Simulation summary

crystal & space group & theory & formation energy from the elements [eV atom⁻¹] & measured \\
\hline
Li2BiS3 & P-1 & DFT (r2SCAN) & -0.90 & - \\
BaCa$_{2}$N$_{2}$ & P$\bar{3}$m1 & r²SCAN+rVV10 & -0.82 & - \\
La3Sb2S & P-3m1 & DFT (r2SCAN) & -1.80 & - \\
K$_{3}$PtH$_{5}$ & P4/mbm & DFT (r2SCAN) & -0.44 & - \\
TaWO5 & C2/c & r²SCAN+U & -2.63 & - \\
Ca3Ir2Ge3 & Cmcm & DFT (r2SCAN) & -0.75 & - \\
LiBaP & P6$_{3}$/mmc & DFT (r2SCAN) & -1.11 & - \\
LiWO3 & R3c & DFT (r2SCAN) & -2.29 & - \\
monoclinic FePO$_{4}$ & - & r²SCAN+U & -2.19 & FePO4 (heterosite, Pnma): formation enthalpy -299.6 kcal/mol \\
K$_{3}$AlO$_{3}$ & C2/m & DFT (r2SCAN) & -2.17 & - \\
AgRh$_{2}$S$_{4}$ & Fd$\bar{3}$m & DFT (r2SCAN) & -0.49 & - \\
rocksalt YN & Fm$\bar{3}$m & DFT (r2SCAN) & -1.96 & formation enthalpy -71.5 kcal/mol (fcc, 298 K) \\
Sr$_{3}$(SeO$_{3}$)$_{2}$Cl$_{2}$ & C2 & DFT (r2SCAN) & -2.26 & - \\
O'3-NaNiO$_{2}$ & C2/m & DFT (r2SCAN) & -1.40 & - \\
Nb$_{4}$GaC$_{2}$ & Cmcm & DFT (r2SCAN) & -0.59 & - \\
FeCo & Fd$\bar{3}$m & DFT (r2SCAN) & -0.10 & - \\
NiTa$_{3}$S$_{6}$ & P6$_{3}$22 & DFT (r2SCAN) & -1.15 & - \\
Ta$_{2}$MoOs & Fm$\bar{3}$m & DFT (r2SCAN) & -0.45 & - \\
Fe$_{5}$Ni$_{3}$ & P4/mmm & DFT (r2SCAN) & -0.06 & - \\
ScV$_{2}$O$_{6}$ & Cm & r²SCAN+U+rVV10 & -2.78 & - \\
GeV$_{4}$Te$_{4}$S$_{4}$ & F$\bar{4}$3m & DFT (r2SCAN) & -0.77 & - \\
In$_{3}$AlSb$_{4}$ & P$\bar{4}$3m & r²SCAN+rVV10 & -0.20 & - \\
NaBiTi$_{2}$O$_{6}$ & R3 & DFT (r2SCAN) & -2.64 & - \\
Cs2HgSe2 & Pbam & r²SCAN+rVV10 & -1.05 & - \\